DFT results

a free-standing (111) film of 5 cation layers cut from polar orthorhombic (Pca21) HfO2, polar axis c, with 2 × (O replaced by NH) on each face per 45 Å² cell; r²SCAN+rVV10 (remark: not checked against measurements); (d_1,2 − d_bulk)/d_bulk for cation planes numbered from the +P face: 0.3 %; (d_2,3 − d_bulk)/d_bulk for cation planes numbered from the +P face: 0.5 %; (d_3,4 − d_bulk)/d_bulk for cation planes numbered from the +P face: -0.5 %; (d_4,5 − d_bulk)/d_bulk for cation planes numbered from the +P face: -0.2 %